Computed values

* Cu3Au3Ta2Te8 (R3m), (0001) surface: r2SCAN (remark: may be polar) γ_surf 0.5 J m⁻²
* tetragonal Ru4 Sc3 Sn1(103) (P4/mmm, no. 123): r2SCAN γ_surf 2.0 J m⁻²
* monoclinic Li4 Mg1 Pt1 S4 (C2/m, no. 12): HSEsol high-frequency dielectric constant ε∞ 4.83, frequency of the lowest Γ-point optical mode 37 1/cm, highest Γ-point phonon frequency including LO–TO splitting 491 1/cm
* orthorhombic Se3 Sr1 (Pca21, no. 29): HSE06 calculated energy gap 1.4 eV
* orthorhombic Br1 Nb1 O2 (Pnma, no. 62): r2SCAN+rVV10 with independent particles and HSE06's gap, at long wavelengths IPA birefringence Δn(0) in the static limit 0.072, independent-particle refractive index in the long-wavelength limit 2.30
* α-GeS: optB86b-vdW E_f -0.3 eV/atom; vs expt.: formation enthalpy = -69 kJ/mol (orthorhombic)
* orthorhombic Cl1 K3 Se2 Te1(013) (Amm2, no. 38): r2SCAN+rVV10 γ_surf 0.3 J m⁻²
* trigonal Ga3 Li1 Rh2(0001) (P-3m1, no. 164): PBEsol γ_surf 1.0 J m⁻²
* ScBr3 (R-3c): r2SCAN ρ 4.05 g/cc, formation energy with respect to competing phases 84 meV atom⁻¹, E_coh 3.89 eV/atom; vs expt.: ScBr3 (R-3): density = 3.91 g/cm³ (293 K), cohesive energy = 3.68 eV per atom (heats of formation)
* monoclinic K2 Na1 S3 Sb1 Se1 (Cm, no. 8): r2SCAN+rVV10 total magnetic moment per atom 0.0 μB/atom
* NiP2 (Pnnm): anisotropic Eliashberg theory in r2SCAN superconducting transition temperature from anisotropic Eliashberg theory with the r2SCAN functional 0.0 K
* orthorhombic S3 Sb1 Sc1(110) (Pna21, no. 33): r2SCAN γ_surf 0.5 J m⁻²
* monoclinic Al9 C10 Mg5 Y1 (Cm, no. 8): r2SCANh E_f -0.2 eV/atom
* monoclinic Ag1 Cu1 Si1 Te3 (Cc, no. 9): r2SCANh calculated energy gap 0.9 eV
* Cs3KHf2O6 (Pmc21): r2SCAN ε∞ (r2SCAN) 3.18
* TaMoNiB2 (Imm2): r2SCAN E_f -0.7 eV/atom
* GaNbO4 (I41md): PBEsol incompressibility 212 GPa
* hexagonal B4 Ge1 Zr3 (P-6m2, no. 187): r2SCAN rigidity modulus 148 GPa, tensile modulus 354 GPa
* Ag2InGaTe4 (I-42m): HSE06+D3 average volume per atom 31 A^3/atom
* trigonal Al2 S2 Se1 (P3m1, no. 156): HSE06+D3 total magnetic moment per atom 0.0 μB/atom
* triclinic Ca1 Fe2 Na3 O12 P3 (P-1, no. 2): r2SCAN+U incompressibility 90 GPa
* FeTi4Ge2TaO16 (C2/m): r2SCAN+U calculated SOC-corrected band gap 2.25 eV
* monoclinic Be4 Mg1 Se5(301) (P21, no. 4): r2SCAN+rVV10 γ_surf 0.6 J m⁻²
* tetragonal Ge2 N7 Nb1 Th2(201) (P-421m, no. 113): r2SCAN (remark: may be polar) γ_surf 1.4 J m⁻²